DFT results

MeOH adsorbed on hydroxylated α-Al2O3(1-102), with 4.1 terminal OH and 4.1 bridging OH per nm² (coverage 0.82 per nm², intact) was studied in r²SCAN+rVV10, where its minimum O-Al distance between adsorbate O and surface Al equals 1.92 Å, its shortest hydrogen bond (O-H···O), adsorbate H to acceptor equals 1.52 Å, its largest change in O-H bond length on adsorption equals 0.068 Å, its largest change in C-O bond length on adsorption equals 0.023 Å and its largest change in C-H bond length on adsorption equals -0.007 Å. an adsorbed O atom on the Al-terminated RuAl(100) surface precovered with 11.2 CO/nm² (A = 1.07 nm²) was studied in rev-vdW-DF2 (remark: the layer rearranges into a higher form than its reference, and a lower one may exist), where its nearest surface Al distance from adsorbate O equals 1.81 Å and its nearest surface Ru distance from adsorbate O equals 2.35 Å. Within rev-vdW-DF2, oxygen atom adsorbed on Al/Co-terminated CoAl (110) with a prior O coverage of 13.2 per nm² (A = 0.91 nm²) (remark: the surface itself rearranges; the layer rearranges into a higher form than its reference, and a lower one may exist; an adsorbed state may be short-lived; may include a further rebuilding of the surface) is found to have a nearest surface Al distance from adsorbate O of 1.76 Å and a nearest surface Co distance from adsorbate O of 1.98 Å. Within rev-vdW-DF2, O2 surface species on a Ni2Al3(10-11) slab with aluminum termination (remark: some starts fell apart, so it may be short-lived) is found to have a nearest surface Al distance from adsorbate O of 1.85 Å and an intramolecular O–O bond length of the adsorbed species of 1.53 Å.